Simulation summary

When IrCo [R-3m] is calculated with MACE-MPA-0 (machine-learned potential), the volume per atom is 13 Å³/atom.
We ran DFT (LDA) on GeSnC2 [P-6m2] and found that its enthalpy of formation is 1.2 eV per atom.
We ran DFT-PBEsol on a sheet of Sb2Se3 and found that its valence band maximum below the vacuum level is 5.2 eV.
When TiCoNiSi₆ [P3m1] is calculated with DFT-PBE (remark: doubtful: it includes the strain energy of another functional's geometry), the enthalpy of formation is -0.4 eV per atom.